DFT results

Crystal  Case  Method  Remark  ¹⁷O QCC (C_Q) [MHz]  EFG tensor asymmetry
amorphous In-Ga-Zn-O (In:Ga:Zn = 3:1:2)  O atom (bonded to 2 In, 1 Ga and 1 Zn at 1.80 to 2.28 Å), quenched, defect-free, sample ID 6  r2SCAN meta-GGA  such values missed their lab check; a learned potential made the glass  -2.02  0.69
amorphous In-Ga-Zn-O (In:Ga:Zn = 1:3:2)  O atom (bonded to 2 Ga and 1 Zn; 2.70 Å from the defect) at an O vacancy holding two H (charge +2; as one H on metal and a hydroxyl; the missing O was bonded to 1 In, 1 Ga and 2 Zn; nearest metals Ga at 1.7 Å, Zn at 2.1 Å, Zn at 2.3 Å, In at 2.8 Å and Ga at 3.5 Å)  r2SCAN meta-GGA  such values missed their lab check; a learned potential made the glass  4.97  0.49